a learned potential, on a structure that the potential relaxed and DFT didn't predicts that C4Nb5 (#87) has a volume by a learned potential, on a structure that it relaxed and DFT didn't of 12.12 Å³ per atom, a formation energy by a learned potential, on a structure that it relaxed and DFT didn't of -0.702 eV per atom and an energy above rivals by a learned potential, on a structure that it relaxed and DFT didn't of 23 meV per atom. r2SCAN+U gives CuTiO3 (P-1) a density of 5.01 g/cm³ and an energy above competing phases of 55 meV/atom. r²SCAN gives the (3 0 1) PbPt8 surface (#139) a work function of 5.24 eV. RPBE predicts that Mn3Pd2 (#12) (face: (1 0 0)) (remark: on (100)) has a potential of zero charge in RPBE of -1.77 V and a double layer's capacitance in RPBE of 24.5 μF/cm².